the reaction MoBr* + H* → Mo* + HBr* on Si-terminated tetragonal MoSi2(112) by RPBE//rev-vdW-DF2 -> energy barrier measured from the isolated adsorbed reactants 2.68 eV
reaction Ru(chd)* + O* → Ru(cyclo[CH2CHCHCHCHCH])* + OH* on Ru(10-15), chd: 1,3-cyclohexadiene by rev-vdW-DF2 (remark: this method missed its lab check; the barrier may be far too high, as the path may not begin at the reactant's lowest pose) -> energy barrier measured from the isolated adsorbed reactants 1.34 eV